| compound | system | method | remark | Bader partial charge on the reacting W atom in the transition-state structure [e] | Bader partial charge on the reacting P atom in the transition-state structure [e] | Bader partial charge on the reacting O atom in the transition-state structure [e] |
|---|---|---|---|---|---|---|
| bare (110) face of tungsten | reaction PC4H11O3* → PC4H10O2* + HO* at a full inhibitor layer of butylphosphonic acid (bound by BuPO3H2 → PC4H10O3* + ½ H2; 5.4 per nm²), 1.48 nm² periodic slab model | r2SCAN+rVV10 | an unconfirmed saddle; other bonds change too | 0.34 | 2.27 | -1.19 |